r2SCAN+rVV10 gives MeSH adsorbed on amorphous SiO2 with 2.1 OSiMe3 and 2.1 OH per nm² (molecular adsorption, coverage 0.69 nm⁻²) (remark: distant slab atoms move, so it may depend on the cell's size; one small patch, and a learned potential made the glass; the surface is metastable, as it has a lower form) a closest H···O hydrogen-bonding contact, adsorbate S-H as donor of 2.08 angstrom, a largest adsorption-induced change in S-C bond length of 0.005 angstrom, a largest adsorption-induced change in S-H bond length of 0.005 angstrom and a largest adsorption-induced change in C-H bond length of 0.003 angstrom.
r2SCAN+rVV10 gives Si(nPr)(OMe)3 adsorbed on β-Si3N4(0001) with 6.0 F and 6.0 NH per nm² (coverage 0.67 per nm², intact) a shortest N-H···O hydrogen bond length, from surface H to acceptor O of 2.02 angstrom, a largest adsorption-induced change in Si-O bond length of 0.013 angstrom and a largest adsorption-induced change in C-O bond length of 0.012 angstrom.
r2SCAN+rVV10 predicts that Si(OEt)4 adsorbed on Si(100)-(2×1), with one OH and one H on each dimer, and every OH on the same side of the row (molecular adsorption, coverage 0.85 nm⁻²) has a shortest hydrogen bond donated by surface O-H groups, H···O distance of 1.75 angstrom, a largest adsorption-induced change in C-O bond length of 0.021 angstrom and a largest adsorption-induced change in Si-O bond length of 0.010 angstrom.
r2SCAN+rVV10 gives Si(nPr)(OMe)3 adsorbed on TiN(111), with a full layer of O in the places of the next N, and H on one O in three (molecular adsorption, coverage 0.62 nm⁻²) (remark: an idealized termination) a shortest hydrogen bond donated by surface O-H groups, H···O distance of 1.75 angstrom, a largest adsorption-induced change in Si-O bond length of 0.025 angstrom and a largest adsorption-induced change in C-O bond length of 0.019 angstrom.